Simulation summary

RPBE ΔSCF on r2SCAN+rVV10 geometries run on clean c-TaN(100) with a distorted structure, surface Ta atom (bonded to 5 N, and to N of the adsorbate; 0.5 Å below the adsorbate-free surface's top heavy atom; one of 2 alike) beside intact adsorbed NH2, coverage 0.65 per nm² (remark: its lab check passed, but had no case like this; the thin slab distorts; the surface is metastable, as it has a lower form; the slab is probably too thin, so it may be 0.4 eV off; its calibration, in a metal, may not carry over) finished: binding energy of the Ta 4f7/2 photoemission line (zero at the Fermi level, calibrated using one measured line) = 23.64 eV
HSE06 ΔSCF on r2SCAN+rVV10 geometries run on pristine am-InGaZnO4 surface, Ta atom (bonded to 5 Cl, and to O of the surface) of intact adsorbed TaCl5, coverage 0.86 per nm² (remark: its lab check passed, but had no case like this; one small patch, and a learned potential made the glass; partly dissociated, with a bond stretched by over 18%; its calibration, in a metal, may not carry over; a bond of the surface opens; less sure, as electrons probably drifted into a level that the hole pulls down; less sure for a transition metal in a compound) finished: Ta 4f7/2 XPS peak position on a binding-energy scale zeroed at the adsorbate-free surface's vacuum level and calibrated with one measured line = 32.86 eV
r2SCAN ΔSCF on r2SCAN+rVV10 geometries run on silanol-terminated SiO2 (α-cristobalite, (101) face) with 4.9 single ≡Si–OH sites per nm², Ta atom (in C10H31N5Ta; bonded to 5 N, and to O of the surface) of reacted Ta(NMe2)5 (turned into C10H31N5Ta (with H from the slab, on O)), coverage 0.61 per nm² (remark: its lab check passed, but had no case like this; its calibration, in a metal, may not carry over; other products may be lower; less sure for a transition metal in a compound) finished: Ta 4f7/2 XPS peak position on a binding-energy scale zeroed at the adsorbate-free surface's vacuum level and calibrated with one measured line = 30.41 eV
PBEsol ΔSCF on r2SCAN+rVV10 geometries run on pristine Ta(110), surface Ta atom (bonded to 10 Ta, and to S of the adsorbate; level with the adsorbate-free surface's top heavy atom; one of 3 alike) beside reacted EtSH (split into C2H5S (on Ta) and H (on Ta)), coverage 0.81 per nm² (remark: its lab check passed, but had no case like this; other products may be lower) finished: binding energy of the Ta 4f7/2 photoemission line (zero at the Fermi level, calibrated using one measured line) = 21.94 eV, Ta 4f7/2 core-level shift with respect to the substrate line = 0.37 eV